Computed values

At the RPBE level, substitutional C (Si site) at the (111) twin boundary of NiSi in the MnP structure (areal solute density 0.88 atoms/nm²) (remark: not checked against measurements) shows a segregation energy relative to the equivalent site in bulk NiSi (negative if bound), most stable site of -1.06 eV.